With HSE06-D3(BJ)//r²SCAN+rVV10, we obtain for the etch step (*C)3Si(OH) + HF(g) + HF(g) → (*C)3SiF + HF(g) + H2O(g) (HF replacing OH, with a second HF as the proton's relay) on 4H-SiC(0001), with one OH on each top Si atom (0.98 nm² cell) (remark: r2SCAN+rVV10 missed its lab check on barriers; on the hexagonally stacked one of this polytype's two terraces) an activation barrier relative to the adsorbed state of 2.00 eV, a saddle-point energy relative to the separated reactants of 1.05 eV and a reverse activation barrier relative to the adsorbed products of 2.16 eV. Calculations on the reaction SiMe3(NMe2) → C5H14NSi* + H* (by C-H scission; SiMe3(NMe2) = (dimethylamino)trimethylsilane) on clean Cu(110) (1.08 nm² supercell) with r²SCAN+rVV10 (remark: this method missed its lab check on barriers) yield an activation energy from the adsorbed state of 0.98 eV and a ΔE‡ relative to the separated reactants of -0.31 eV. With HSE06-D3(BJ)//r²SCAN+rVV10 with a ωB97M-V cluster correction, we obtain for the etch step (*O)SnF3 + HF(g) + H2O(g) → *OH + H2O(g) + SnF4(g) (HF breaking the last Sn-O back bond, with H2O as the proton's relay; once the site has reacted with 2 HF; Sn in place of the reacting Si atom; the site also has a dative bond to *OH) on α-cristobalite SiO2(101) with 4.9 single silanols per nm² (1.63 nm² cell) (remark: r2SCAN+rVV10 missed its lab check on barriers; a barrierless path may exist; a higher saddle may lie on the way; a lower adsorbed state, with the proton already passed, may exist; a proton is already shared or passed in the adsorbed state; the saddle covers only a later part of the step) an activation barrier relative to the adsorbed reactants of 1.04 eV. With r²SCAN+rVV10, we obtain for the reaction BH3(g) → BH2* + H* (dissociative adsorption; BH2 goes to the Ge atom and H to the Ga atom) at the two atoms of one dimer (bare Ge and bare Ga) on clean Ge(001)-(2×1) surface (2.56 nm² surface cell) (remark: this method missed its lab check on barriers) an activation barrier relative to the adsorbed state of 0.67 eV, a ΔE_TS with reactants at infinite separation as reference of -0.82 eV and a barrier for the reverse reaction of 0.11 eV. With ωB97M-V//r²SCAN+rVV10, we obtain for the etch step (*Si)2(*SiH)SiH + H2O(g) → (*Si)2(*SiH)Si(OH) + H2(g) (H2O replacing H) on Si(100)-(2×1), with one H on each dimer atom (1.18 nm² cell) (remark: r2SCAN+rVV10 missed its lab check on barriers) an activation barrier relative to the adsorbed state of 1.81 eV, a saddle-point energy relative to the separated reactants of 1.55 eV, a reverse activation barrier relative to the adsorbed products of 2.17 eV and an overall activation energy with desorption included, taken as the largest climb from any state to a later one of 1.81 eV. With RPBE//r²SCAN+rVV10, we obtain for the reaction Si2H6(g) → SiH3* + SiH3* (dissociative adsorption; SiH3 goes to the Sb atom and SiH3 to the Si atom) at the two atoms of one dimer (bare Si and bare Sb) on otherwise hydrogen-terminated Si(001) 2x1 surface (2.36 nm² surface cell) (remark: r2SCAN+rVV10 missed its lab check on barriers; other bonds change too; the surface rearranged as it relaxed) an activation barrier from the start of the path of 0.87 eV, a ΔE_TS with reactants at infinite separation as reference of 1.03 eV, a barrier for the reverse reaction of 0.78 eV and an overall reaction barrier, maximum energy rise from any state to a subsequent state of 1.03 eV. Calculations on the reaction Hf(OiPr)4 → C12H27HfO4* + H* (by C-H scission; Hf(OiPr)4 = tetraisopropoxohafnium) on clean Ru(0001) (1.57 nm² supercell) with rev-vdW-DF2//r²SCAN+rVV10 (remark: r2SCAN+rVV10 missed its lab check on barriers) yield an activation energy from the adsorbed state of 0.66 eV and a ΔE‡ relative to the separated reactants of -2.05 eV. With r²SCAN+rVV10, we obtain for the etch step (*Ge)2(*GeF)GeF → the surface without it + GeF2(g) (GeF2 leaving, with its neighbour's F; once the site has reacted with 1 F2) on bare Ge(100) with tilted surface dimers in a p(2×2) arrangement (1.28 nm² surface cell) (remark: this method missed its lab check on barriers; a lower path may exist; a structure isn't fully relaxed; for the first to leave a perfect terrace; it's only for a move to another site; its electronic state is in doubt; the saddle may be that of another motion) an activation energy of 2.19 eV and an activation energy of the reverse reaction, measured from an intermediate of 0.40 eV. Calculations on the etch step *MoOF2 + *F → MoOF3(g) (the Mo is an adatom, and takes F from the terrace) on Mo(110) with 3.6 F per nm² on its terrace (1.12 nm² cell) with RPBE//r²SCAN+rVV10 (remark: not checked against measurements) yield an activation energy of 0.38 eV. With rev-vdW-DF2//r²SCAN+rVV10, we obtain for the reaction C5H7O2* + H* → Hacac at a full inhibitor layer of acetylacetone (enol) (bound by Hacac + OH* → C5H7O2* + H2O; 3.3 per nm²) on a-HfO2 slab with 6.7 surface OH per nm² (1.19 nm² supercell) (remark: r2SCAN+rVV10 missed its lab check on layers' densities and losses; one patch of a glass that a learned potential made) an activation barrier of 1.36 eV, a reaction energy excluding product desorption of 0.89 eV, a reaction energy after desorption of the gaseous product of 2.26 eV and a product desorption energy of 1.37 eV. Calculations on the etch step (*N)3Si(NH2) + HF(g) → (*N)2SiF(NH2) + *NH (HF breaking the Si-N back bond) on a-Si3N4 with 4.3 NH2/nm² and 4.3 NH/nm² (Si site, reactant r(Si-N) = 1.73, 1.73, 1.79, 1.79 Å, rupture of the 1.79 Å bond, A_cell = 1.16 nm²) with RPBE//r²SCAN+rVV10 (remark: r2SCAN+rVV10 missed its lab check on barriers; its edge-sharing tetrahedra may be unusually reactive; one patch of a glass that a learned potential made; one site of one small amorphous model; the surface is metastable, as it has a lower form) yield an activation barrier relative to the adsorbed reactants of 0.89 eV, a saddle-point energy relative to the separated-reactant asymptote of 0.41 eV and a reverse activation barrier of 1.77 eV. Calculations on the reaction [C4H10N]* + Ru(tmm)(CO)3 → [C4H10N]Ru(tmm)(CO)2* + CO (Ru(tmm)(CO)3 = tricarbonyl(trimethylenemethane)ruthenium) at a full inhibitor layer of butylamine (bound by BuNH2 → C4H10N* + ½ H2; 5.6 per nm²) on pristine (100) surface of TiN (1.78 nm² supercell) with rev-vdW-DF2//r²SCAN+rVV10 (remark: not checked against measurements; from a constrained structure, not a true saddle; its electronic state is in doubt) yield an activation energy from the adsorbed state of 4.04 eV. With RPBE//r²SCAN+rVV10, we obtain for the reaction SiH4(g) → SiH3* + H* (dissociative adsorption; SiH3 goes to the As atom and H to the Ga atom) at two bonded surface atoms (bare Ga and bare As) on clean (111)A surface of GaAs with 2×2 reconstruction (1.66 nm² surface cell) (remark: r2SCAN+rVV10 missed its lab check on barriers; a higher saddle may lie on the way) an activation barrier relative to the adsorbed state of 1.27 eV, a ΔE_TS with reactants at infinite separation as reference of 1.40 eV, a barrier for the reverse reaction of 0.67 eV and an overall reaction barrier, maximum energy rise from any state to a subsequent state of 1.40 eV. Calculations on the reaction O-H* + SiMe2(tBu)(NMe2) → O-SiMe2(tBu)* + HNMe2 (SiMe2(tBu)(NMe2) = (tert-butyl)(dimethylamino)dimethylsilane) on a-Al2O3 slab with 7.2 surface OH per nm² (1.11 nm² supercell) with HSE06-D3(BJ)//r²SCAN+rVV10 (remark: r2SCAN+rVV10 missed its lab check on barriers; one patch of a glass that a learned potential made; the saddle may be that of another motion; the slab has a lower form) yield an activation energy from the adsorbed state of 1.31 eV and a ΔE‡ relative to the separated reactants of 0.15 eV. With HSE06-D3(BJ)//r²SCAN+rVV10 with a ωB97M-V cluster correction, we obtain for the etch step H2O2(g) → H2O (near the surface, with no covalent bond to it) + O (on its neighbour Ge and the site's own Si), with the surface's Ge-Si parted (the first reaction of H2O2 near the Si-Ge dimer bond of (*Ge)2(*GeH)SiH) on Si0.5Ge0.5(100)(2×1) with one H per dimer atom (initial Si site coordination: 1 H at 1.49 Å + 3 Ge at 2.38/2.39/2.44 Å, A_cell = 1.22 nm²) (remark: r2SCAN+rVV10 missed its lab check on barriers; another bond may react more easily; one random arrangement of the alloy) an activation barrier relative to the adsorbed state of 1.31 eV, a saddle-point energy relative to the separated reactants of 1.08 eV, a reverse activation barrier, E_a,rev of 5.38 eV and an overall activation energy, taken as the largest climb from any state to a later one of 1.31 eV. With r²SCAN+rVV10, we obtain for the reaction C6H6N* + H* → aniline at a full inhibitor layer of aniline (bound by aniline + OH* → C6H6N* + H2O; 3.6 per nm²) on w-CoO(0001) with a bridging OH density of 5.7 × 10¹⁴ cm⁻² (Co native oxide model) (1.40 nm² supercell) (remark: this method missed its lab check on layers' densities and losses; a lower path may exist) an activation barrier of 0.87 eV. With rev-vdW-DF2//r²SCAN+rVV10, we obtain for the reaction NH3(g) → NH2* + H* (dissociative adsorption; NH2 goes to the Al atom and H to the N atom) at two bonded surface atoms (bare Al and bare N) on clean (11-20) surface of AlN (1.07 nm² surface cell) (remark: r2SCAN+rVV10 missed its lab check on barriers) an activation barrier relative to the adsorbed state of 1.27 eV, a ΔE_TS with reactants at infinite separation as reference of -0.59 eV and a barrier for the reverse reaction of 0.87 eV. Calculations on the etch step *W + *OH + HF(g) → *W-F + H2O(g) (HF turning OH into H2O; once the site has reacted with 1 HF) on W(110), with half a layer of O in threefold hollows (2×1) (1.13 nm² cell) with RPBE//r²SCAN+rVV10 (remark: not checked against measurements) yield an activation barrier relative to the adsorbed state of 0.52 eV, a saddle-point energy relative to the separated reactants of 0.26 eV and a reverse activation barrier relative to the adsorbed products of 0.45 eV. Calculations on the reaction Si-N + H2O → Si-OH + H-N of one molecule with one Si-N bond in Si2N2O with an amorphous structure (averaged over 3 representative bonds) with rev-vdW-DF2 on r²SCAN+rVV10 geometries (remark: barely checked against measurements; a learned potential made the glass; probably about 0.2 eV too low, to judge by coupled cluster on molecules; at some sites the attacked bond doesn't fully break; at some sites it includes the molecule's move from another atom, where it may react more easily) yield an activation energy relative to the molecule's lowest-energy state next to the bond of 2.34 eV. Calculations on the etch step CF4(g) → CF3 (on 1 O and 1 Ti) + F (on 1 Ti) (CF4 breaking its C-F bond) on bare anatase TiO2 (001) slab (1.28 nm² surface cell) with RPBE//r²SCAN+rVV10 (remark: not checked against measurements; a higher saddle may lie on the way; the saddle covers only a later part of the step) yield an activation barrier relative to the adsorbed state of 1.62 eV, a saddle-point energy relative to the separated reactants of 1.89 eV and an overall activation energy, taken as the largest climb from any state to a later one of 1.89 eV. Calculations on the reaction Ga(CH3)3(g) → Ga(CH3)2* + CH3* (dissociative adsorption; Ga(CH3)2 goes to the N atom and CH3 to the Ga atom) at two bonded surface atoms (bare Ga and bare N) on clean GaN(10-10) (1.32 nm² cell) with r²SCAN+rVV10 (remark: this method missed its lab check on barriers; no saddle was found; the barrier from the intact adsorbed state is unknown) yield an activation barrier from the start of the path of 0.00 eV. Calculations on the reaction Ru(CO)3(tmm·H)* + H2 → RuH(CO)3(tmm·H)* + H* (with that H on an atom that held the fragment, and then RuC7H8O3 leaves to the gas) on OH-terminated a-Ta2O5 (4.7 groups/nm²) following O–H* + Ru(tmm)(CO)3(g) → O–Ru(CO)3(tmm·H)* (1.27 nm² supercell) with r²SCAN+rVV10 (remark: not checked against measurements; one patch of a glass that a learned potential made; the slab has a lower form) yield an activation energy from the adsorbed state of 1.11 eV, a ΔE‡ relative to the separated reactants of 0.81 eV, a ΔE_r for forming the adsorbed products from the non-interacting reactants of -0.83 eV, a ΔE_rxn (separated reactants → separated products) of 0.26 eV and a product desorption energy of 1.10 eV. With RPBE//r²SCAN+rVV10, we obtain for the reaction BH3(g) → BH2* + H* (dissociative adsorption) at the two atoms of one dimer (bare Ge and bare Ge) on Ge0.875Sn0.125 (001) 2x1, clean, fully strained to Ge, in-plane strain −1.9% (2.56 nm² surface cell) (remark: r2SCAN+rVV10 missed its lab check on barriers; one random arrangement of the alloy) an activation barrier relative to the adsorbed state of 0.20 eV and a ΔE_TS with reactants at infinite separation as reference of -0.67 eV. With rev-vdW-DF2//r²SCAN+rVV10, we obtain for the reaction RuCpEt(CO)2 → C9H9O2Ru* + H* (by C-H scission; RuCpEt(CO)2 = dicarbonyl(cyclopentadienyl)(ethyl)ruthenium) on bare TiSi2 (C54) (001) (1.57 nm² supercell) (remark: r2SCAN+rVV10 missed its lab check on barriers; includes a rearrangement of the surface; the adsorbed molecule has a nearly broken bond; the slab has a lower form) an activation energy from the adsorbed state of 0.71 eV.